Pb2HfTiO6 [P21/c, No. 14]
functional: DFT-r2SCAN
total magnetic moment per atom: 0.00 μB/atom

half-Heusler TiIrSb, gap: HSE06, wavelength: 248, period: 100, width: 30, height: 150
functional: r2SCAN with the gap of HSE06, with independent particles
n_film(248 nm): 3.14
thin-film extinction coefficient (k) at λ = 248 nm: 3.13

LiNi2Al4 [R-3m, No. 166], wavelength: 800, thickness: 10
functional: PBEsol, from the optical spectrum
plasma frequency ω_p of the free electrons: 7.25 eV

YBiZrO4Cl2 [I4mm, No. 107]
functional: r2SCAN+rVV10
total magnetic moment per atom: 0.00 μB/atom

HfTi2Nb4 [R-3m]
functional: DFT-r2SCAN
calculated energy band gap: 0.00 eV

CuFe4AlS8 [F-43m, No. 216], double counting: fixed, bands: r2scan, kelvin: 600, wavelength: 5000
functional: r2SCAN+DMFT at 600 K with no U on the anions and a fixed double counting
PM-phase bandgap E_g in the DMFT calculation of optical spectra: 0.0 eV
DMFT reflectance at 5000 nm: 70 %
solar-weighted absorptance of a smooth, flat surface from dynamical mean-field theory: 61 %

BaW6Br3Cl11 [P21, No. 4]
functional: DFT-r2SCAN
formation energy per atom: -1.14 eV atom⁻¹

Be6SiO8 [Pmn21, No. 31]
functional: DFT-r2SCAN
density ρ: 3.04 g/cm³
energy relative to competing phases: 47 meV atom⁻¹
cohesive energy: 6.29 eV atom⁻¹